compound	symmetry	system	theory	result
tetragonal RuMnNb2	P4/mmm	Mössbauer signal from 99Ru nuclei	r2SCAN	isomer shift against Ru metal (Ru) 0.04 mm/s; quadrupole coupling (Ru) 0.03 mm/s; field gradient Vzz (Ru) 0.34 ×10²¹ V/m²; field gradient's asymmetry (Ru) 0.00
Ba2InRuO6	Fm-3m	99Ru Mössbauer spectrum	r2SCAN	isomer shift against Ru metal (Ru) 0.01 mm/s; quadrupole coupling (Ru) 0.00 mm/s; field gradient Vzz (Ru) -0.011 ×10²¹ V/m²; field gradient's asymmetry (Ru) 0.00
monoclinic RuCuLiF6	Pc	Mössbauer signal from 99Ru nuclei	r2SCAN	isomer shift against Ru metal (Ru) -0.69 mm/s; quadrupole coupling (Ru) -1.30 mm/s; field gradient Vzz (Ru) -16.7 ×10²¹ V/m²; field gradient's asymmetry (Ru) 0.22
hexagonal RuTaSi	P-62m	Mössbauer signal from 99Ru nuclei	r2SCAN	isomer shift against Ru metal (Ru) -0.18 mm/s; quadrupole coupling (Ru) -0.22 mm/s; field gradient Vzz (Ru) -2.81 ×10²¹ V/m²; field gradient's asymmetry (Ru) 0.29
triclinic TlRuHF6	P1	Mössbauer signal from 99Ru nuclei	r2SCAN	isomer shift against Ru metal (Ru) -0.37 mm/s; quadrupole coupling (Ru) -1.19 mm/s; field gradient Vzz (Ru) -15.3 ×10²¹ V/m²; field gradient's asymmetry (Ru) 0.74
tetragonal PdRuYGe2	I-4m2	Mössbauer signal from 99Ru nuclei	r2SCAN	isomer shift against Ru metal (Ru) -0.52 mm/s; quadrupole coupling (Ru) -0.30 mm/s; field gradient Vzz (Ru) -3.85 ×10²¹ V/m²; field gradient's asymmetry (Ru) 0.00
Ce2Mg17Ru4	I-42m	99Ru Mössbauer spectrum	r2SCAN	isomer shift against Ru metal (Ru) -0.44 mm/s; quadrupole coupling (Ru) 1.22 mm/s; field gradient Vzz (Ru) 15.7 ×10²¹ V/m²; field gradient's asymmetry (Ru) 0.08
Sc3RuGa3Ge2	P-62m	99Ru Mössbauer spectrum	r2SCAN	isomer shift against Ru metal (Ru) -0.31 mm/s; quadrupole coupling (Ru) 0.22 mm/s; field gradient Vzz (Ru) 2.79 ×10²¹ V/m²; field gradient's asymmetry (Ru) 0.00
tetragonal RuMnScSi2	I-4m2	Mössbauer signal from 99Ru nuclei	r2SCAN	isomer shift against Ru metal (Ru) -0.22 mm/s; quadrupole coupling (Ru) 0.31 mm/s; field gradient Vzz (Ru) 3.96 ×10²¹ V/m²; field gradient's asymmetry (Ru) 0.00
Ba2RuO3	Immm	99Ru Mössbauer spectrum	r2SCAN	isomer shift against Ru metal (Ru) -0.33 mm/s; quadrupole coupling (Ru) 0.90 mm/s; field gradient Vzz (Ru) 11.7 ×10²¹ V/m²; field gradient's asymmetry (Ru) 0.25
monoclinic RuCeSi2	P21/m	Mössbauer signal from 99Ru nuclei	r2SCAN	isomer shift against Ru metal (Ru) -0.24 mm/s; quadrupole coupling (Ru) -0.31 mm/s; field gradient Vzz (Ru) -4.01 ×10²¹ V/m²; field gradient's asymmetry (Ru) 0.23
Mn2RuRh	P4/mmm	99Ru Mössbauer spectrum	r2SCAN	isomer shift against Ru metal (Ru) -0.12 mm/s; quadrupole coupling (Ru) 0.02 mm/s; field gradient Vzz (Ru) 0.24 ×10²¹ V/m²; field gradient's asymmetry (Ru) 0.00
tetragonal Ga3Ru4Ta	I4/mmm	Mössbauer signal from 99Ru nuclei	r2SCAN	isomer shift against Ru metal (Ru) -0.48 mm/s; quadrupole coupling (Ru) -0.05 mm/s; field gradient Vzz (Ru) -0.65 ×10²¹ V/m²; field gradient's asymmetry (Ru) 0.40
RuIrZnGa	F-43m	99Ru Mössbauer spectrum	r2SCAN	isomer shift against Ru metal (Ru) -0.65 mm/s; quadrupole coupling (Ru) 0.00 mm/s
triclinic Rh9Ru2Mn	P-1	Mössbauer signal from 99Ru nuclei	r2SCAN	isomer shift against Ru metal (Ru) -0.02 mm/s; quadrupole coupling (Ru) 0.10 mm/s; field gradient Vzz (Ru) 1.32 ×10²¹ V/m²; field gradient's asymmetry (Ru) 0.78
orthorhombic RuMgSi	Fmmm	Mössbauer signal from 99Ru nuclei	r2SCAN	isomer shift against Ru metal (Ru) -0.43 mm/s; quadrupole coupling (Ru) 0.33 mm/s; field gradient Vzz (Ru) 4.27 ×10²¹ V/m²; field gradient's asymmetry (Ru) 0.07
tetragonal RuLa2PN	P4/nmm	Mössbauer signal from 99Ru nuclei	r2SCAN	isomer shift against Ru metal (Ru) -0.35 mm/s; quadrupole coupling (Ru) 0.24 mm/s; field gradient Vzz (Ru) 3.10 ×10²¹ V/m²; field gradient's asymmetry (Ru) 0.00
SrRuAsF	P4/nmm	99Ru Mössbauer spectrum	r2SCAN	isomer shift against Ru metal (Ru) -0.50 mm/s; quadrupole coupling (Ru) 0.32 mm/s; field gradient Vzz (Ru) 4.13 ×10²¹ V/m²; field gradient's asymmetry (Ru) 0.00
ScTi2Ru	Immm	99Ru Mössbauer spectrum	r2SCAN	isomer shift against Ru metal (Ru) 0.14 mm/s; quadrupole coupling (Ru) 0.51 mm/s; field gradient Vzz (Ru) 6.52 ×10²¹ V/m²; field gradient's asymmetry (Ru) 0.17
Ti2Nb3Ru	P63/mmc	99Ru Mössbauer spectrum	r2SCAN	isomer shift against Ru metal (Ru) 0.26 mm/s; quadrupole coupling (Ru) 0.64 mm/s; field gradient Vzz (Ru) 8.22 ×10²¹ V/m²; field gradient's asymmetry (Ru) 0.00
triclinic RuAgH2Cl8	P-1	Mössbauer signal from 99Ru nuclei	r2SCAN+rVV10	isomer shift against Ru metal (Ru) -0.22 mm/s; quadrupole coupling (Ru) 0.27 mm/s; field gradient Vzz (Ru) 3.48 ×10²¹ V/m²; field gradient's asymmetry (Ru) 0.42
tetragonal RuMnSrAs2	I-4m2	Mössbauer signal from 99Ru nuclei	r2SCAN	isomer shift against Ru metal (Ru) -0.50 mm/s; quadrupole coupling (Ru) 0.19 mm/s; field gradient Vzz (Ru) 2.51 ×10²¹ V/m²; field gradient's asymmetry (Ru) 0.20
hexagonal InRuLa3	P63/mmc	Mössbauer signal from 99Ru nuclei	r2SCAN	isomer shift against Ru metal (Ru) 0.24 mm/s; quadrupole coupling (Ru) -1.27 mm/s; field gradient Vzz (Ru) -16.4 ×10²¹ V/m²; field gradient's asymmetry (Ru) 0.00
monoclinic RuTl3Cl7	Cm	Mössbauer signal from 99Ru nuclei	r2SCAN+rVV10	isomer shift against Ru metal (Ru) -0.44 mm/s; quadrupole coupling (Ru) 1.39 mm/s; field gradient Vzz (Ru) 18.0 ×10²¹ V/m²; field gradient's asymmetry (Ru) 0.36
tetragonal RuCo2YC	P4/mmm	Mössbauer signal from 99Ru nuclei	r2SCAN	isomer shift against Ru metal (Ru) -0.24 mm/s; quadrupole coupling (Ru) -0.59 mm/s; field gradient Vzz (Ru) -7.62 ×10²¹ V/m²; field gradient's asymmetry (Ru) 0.00
BaRuZn2Ga	P4/mmm	99Ru Mössbauer spectrum	r2SCAN	isomer shift against Ru metal (Ru) -0.26 mm/s; quadrupole coupling (Ru) 0.03 mm/s; field gradient Vzz (Ru) 0.43 ×10²¹ V/m²; field gradient's asymmetry (Ru) 0.00
monoclinic RuAg2NaBr8	P2/m	Mössbauer signal from 99Ru nuclei	r2SCAN+rVV10	isomer shift against Ru metal (Ru) -0.50 mm/s; quadrupole coupling (Ru) 0.79 mm/s; field gradient Vzz (Ru) 10.2 ×10²¹ V/m²; field gradient's asymmetry (Ru) 0.91
tetragonal GaRuMg	I4mm	Mössbauer signal from 99Ru nuclei	r2SCAN	isomer shift against Ru metal (Ru) -0.53 mm/s; quadrupole coupling (Ru) 0.28 mm/s; field gradient Vzz (Ru) 3.62 ×10²¹ V/m²; field gradient's asymmetry (Ru) 0.00
hexagonal Ru3Sc3GeAs2	P-62m	Mössbauer signal from 99Ru nuclei	r2SCAN	isomer shift against Ru metal (Ru) -0.46 mm/s; quadrupole coupling (Ru) 0.21 mm/s; field gradient Vzz (Ru) 2.71 ×10²¹ V/m²; field gradient's asymmetry (Ru) 0.23
orthorhombic Sn6RuCe3	Cmcm	Mössbauer signal from 99Ru nuclei	r2SCAN	isomer shift against Ru metal (Ru) -0.50 mm/s; quadrupole coupling (Ru) 0.37 mm/s; field gradient Vzz (Ru) 4.73 ×10²¹ V/m²; field gradient's asymmetry (Ru) 0.23
tetragonal Al5Pd4Ru	P4/mmm	Mössbauer signal from 99Ru nuclei	r2SCAN	isomer shift against Ru metal (Ru) -0.45 mm/s; quadrupole coupling (Ru) 0.31 mm/s; field gradient Vzz (Ru) 4.03 ×10²¹ V/m²; field gradient's asymmetry (Ru) 0.00
La2RuAu	P4/mmm	99Ru Mössbauer spectrum	r2SCAN	isomer shift against Ru metal (Ru) -0.01 mm/s; quadrupole coupling (Ru) 0.06 mm/s; field gradient Vzz (Ru) 0.72 ×10²¹ V/m²; field gradient's asymmetry (Ru) 0.00